Q: What does r²SCAN give for a H interstitial (H_i) in GdCrGe3 (space group #194)?
A: The E_b of one added H atom is -1.03 eV, the partial atomic volume of a single added H atom is 4.7 Å3 and the total magnetic moment of the cell with one extra H atom relative to the pristine cell is 0.54 μB.

Task: estimate the r²SCAN result for interstitial H in Rh7Ga8 (space group R-3m).
Answer: E_b of one added H atom -0.51 eV, partial atomic volume of a single added H atom 2.7 Å3 and total magnetic moment of the cell with one extra H atom relative to the pristine cell 0.00 μB

Q: What does r²SCAN give for interstitial H in θ-CuAl2 (space group I4/mcm)?
A: The E_b of one added H atom is -0.37 eV, the partial atomic volume of a single added H atom is 5.8 Å3 and the total magnetic moment of the cell with one extra H atom relative to the pristine cell is 0.00 μB.

Q: What does r²SCAN give for a H interstitial (H_i) in Y5Pd2Bi (space group #140)?
A: The E_b of one added H atom is 1.09 eV, the partial atomic volume of a single added H atom is 0.6 Å3 and the total magnetic moment of the cell with one extra H atom relative to the pristine cell is 0.00 μB.

Task: estimate the r²SCAN result for a H interstitial (H_i) in MgPd3 (space group #194).
Answer: E_b of one added H atom 0.23 eV and partial atomic volume of a single added H atom 3.0 Å3

Q: What does r²SCAN give for a H interstitial (H_i) in EuPdCd (space group #62)?
A: The E_b of one added H atom is 0.20 eV, the partial atomic volume of a single added H atom is 3.6 Å3 and the total magnetic moment of the cell with one extra H atom relative to the pristine cell is 0.07 μB.

Q: What does r²SCAN give for a H interstitial (H_i) in PrPt (space group #62) (remark: 4f moments left out)?
A: The E_b of one added H atom is 0.15 eV, the partial atomic volume of a single added H atom is 4.1 Å3 and the total magnetic moment of the cell with one extra H atom relative to the pristine cell is 0.00 μB.

Task: estimate the r²SCAN result for a H interstitial (H_i) in Pr2ThPt2 (space group #148) (remark: 4f moments left out).
Answer: E_b of one added H atom 0.99 eV, partial atomic volume of a single added H atom -1.5 Å3 and total magnetic moment of the cell with one extra H atom relative to the pristine cell 0.00 μB